Simulation summary

At the r²SCAN level, Co₃Si in Pm-3m, no. 221 shows a net magnetic moment μ of 1.12 μB/atom.